Simulation summary

According to RPBE against the same structure relaxed again, CaB₂O₄-I (compare: structure) has a ΔE (RPBE) relative to the lower-lying structure in the trial report of -9 meV per atom. At the RPBE against the same structure relaxed again level, Heusler AlZrPd₂ (compare: structure) shows a ΔE (RPBE) relative to the lower-lying structure in the trial report of 12 meV per atom. At the RPBE against the same structure relaxed again level, GaZnLa in P6₃/mmc (compare: structure) shows a ΔE (RPBE) relative to the lower-lying structure in the trial report of 20 meV per atom.